Simulation summary

surface reaction SiCl₄* → SiCl₃* + Cl* over PtSi(011), Si-terminated, axes b < a < c, with a preadsorbed Pt density of 17.7 per nm², slab cell with a surface area of 1.58 nm² | rev-vdW-DF2 (remark: the saddle is mainly another motion than the bond's breaking) | Si–Cl distance in the transition state, breaking bond 2.10 Å | ν‡ (magnitude of the imaginary frequency, fixed slab) 75 1/cm | Q_ads^TS (Bader, net) 0.07 e | ZPE correction to E_a,fwd -0.01 eV
surface reaction Si₂Cl₆* → SiCl₂SiCl₃* + Cl* over Si-terminated CoSi₂(111) with a preadsorbed ethylcyclopentadienyl density of 2.7 per nm², slab cell with a surface area of 1.49 nm² | rev-vdW-DF2 (remark: the barrier may be too high, as the path starts above the reactants' lowest state; the layer rearranges into a higher form than its reference, and a lower one may exist; the barrier may be too low, as DFT didn't follow the whole path) | Si–Cl distance in the transition state, breaking bond 2.66 Å | ν‡ (magnitude of the imaginary frequency, fixed slab) 106 1/cm | Q_ads^TS (Bader, net) -0.77 e | ZPE correction to E_a,fwd -0.06 eV